Computed values

Within GGA-PBE, FePtNi6 (Fm-3m, cubic) (biaxial ε_∥ = -1%, (111) plane) is found to have a volume per atom of 11.6 Å^3/atom. Within r²SCAN, Ta2V3CN4 (P3m1, trigonal) (biaxial ε_∥ = +2.4%, (10-10) plane) is found to have a volume per atom of 10.0 Å^3/atom. RuAl5 (Amm2, orthorhombic) was studied in GGA-PBEsol, where its volume per atom equals 15.0 Å^3/atom. Mn2AlSb3 (P-6m2) (at 9 GPa) was studied in GGA-PBEsol, where its volume per atom equals 17.6 Å^3/atom.